{"formula": "CuMoZr6", "sg": "Pmmm, orthorhombic", "xc": "MACE-MPA-0 (machine-learned potential)", "volume per atom [Å³/atom]": 20.7}
{"formula": "BPt2", "sg": "Pnnm, orthorhombic", "case": "under 4 GPa", "xc": "PET-OMat-S (machine-learned potential)", "volume per atom [Å³/atom]": 13.1}
{"formula": "Br2I2Ti", "sg": "Cmmm, orthorhombic", "xc": "r2SCAN+D3(BJ)", "volume per atom [Å³/atom]": 32.3}
{"formula": "AsCa2Cu2Sb", "sg": "Pmmn, orthorhombic", "xc": "PET-OMAD-S (machine-learned potential)", "volume per atom [Å³/atom]": 20.9}
{"formula": "Cd3Ru2Y", "sg": "P6/mmm, hexagonal", "case": "under 20 GPa", "xc": "HSE06", "volume per atom [Å³/atom]": 17.5}
{"formula": "MgPt2", "sg": "Fd-3m, cubic", "xc": "HSE12s", "volume per atom [Å³/atom]": 17.0}
{"formula": "Pb5CdSe3S3", "sg": "P4/mmm", "xc": "LDA", "volume per atom [Å³/atom]": 25.0}
{"formula": "Au2CdS4Sn", "sg": "I-42m, tetragonal", "xc": "PBEsol", "volume per atom [Å³/atom]": 23.6}
{"formula": "CsI5Zn2", "sg": "C2, monoclinic", "xc": "SevenNet-l3i5 (machine-learned potential)", "volume per atom [Å³/atom]": 46.5}
{"formula": "Nb3CrC2N2", "sg": "P3m1", "case": "spins alternating (10-10) planes", "xc": "PBEsol", "volume per atom [Å³/atom]": 10.1}
{"formula": "GaIn2N6Sc3", "sg": "Pm, monoclinic", "xc": "HSE06", "volume per atom [Å³/atom]": 11.5}
{"formula": "Ca2CdO3", "sg": "C2/c, monoclinic", "xc": "HSE06", "volume per atom [Å³/atom]": 13.6}